| Crystal | Space group | Case | Theory | Remark | EA [eV] |
|---|---|---|---|---|---|
| ordered Cd0.75Zn0.25S0.75Te0.25(11-20) slab | No. 156 | d_slab = 6.2 Å | DFT-HSE06 | - | 3.53 |
| Mg5CdS6 | C2/m | (010) surface, 5.5 Å film | HSE12 | - | 3.59 |
| trirutile-type Li2GeF6(001) slab | - | d_slab = 8.8 Å | DFT-HSE06 | - | 1.34 |
| ordered LiBa0.5Sr0.5Sb(11-20) slab | No. 164 | d_slab = 4.8 Å | HISS | - | 2.12 |
| Ca2PbBr6 | P-31m | (10-11) surface, 9.0 Å film | MVS | - | 2.94 |
| Rb2CuTaSe4(010) slab | No. 70 | d_slab = 17.3 Å | optB88-vdW | - | 3.20 |
| CaFeO2Cl(100) slab | No. 12 | d_slab = 18.7 Å | DFT-r2SCAN | not the ground state | 5.10 |
| ordered AuBr0.5I0.5 | - | 2D slab | vdW-DF-cx | doubtful | 3.04 |